Calculations on Ti6TaVC4 [No. 8] with DFT (LDA) yield a density of states N(E) averaged over approximately EF ± 0.4 eV of 0.669 states/eV per atom. With PET-OMat-S (machine-learned potential), we obtain for ordered NaTa0.5Nb0.5O3 [No. 146] (biaxial ε∥ = -0.75%, (0001) plane) (remark: without LO-TO splitting) a top zone-centre optical mode of 768 cm⁻¹. With LDA+U+SOC, we obtain for half-Heusler TiCoSb (at 6 gigapascals) a lowest q = 0 optical phonon frequency ν_opt (minus sign if imaginary) of 259.6 cm⁻¹. With DFT-PBE, we obtain for RuIrCo [P3m1] a net magnetic moment μ of 0.0 μB/atom.